Simulation summary

Formula & System & Method & Remark & Result \\
\hline
gallium nitride & $\mathrm{As_{N}}$-$\mathrm{F_{N}}$ associate, charge +1, spin 1/2, about C1 symmetry, nucleus: Ga with 4 N at 1.94 to 1.96 Å, 3.15 Å from the atom with the most spin & HSE06 & this charge is never the stable one & quadrupole coupling eQVzz/h of ⁶⁹Ga 5.48 MHz; field-gradient asymmetry η 0.69; net spin on the atom (in its Voronoi cell) 0.007 electrons; net s spin on the atom (in its PAW sphere) 0.002 electrons; net p spin on the atom (in its PAW sphere) 0.004 electrons; net d spin on the atom (in its PAW sphere) 0.002 electrons \\
monoclinic gallium oxide & $\mathrm{Be_{Ga}}$-$\mathrm{H_{i}}$ associate, charge +1, spin 1/2, on the Ga site with 4 O at a mean 1.84 Å, about C1 symmetry, nucleus: Ga with 4 O at 1.81 to 1.93 Å, 1.93 Å from the atom with the most spin & r2SCAN on HSE06 geometries & - & quadrupole coupling eQVzz/h of ⁶⁹Ga 27.7 MHz; net spin on the atom (in its Voronoi cell) -0.007 electrons \\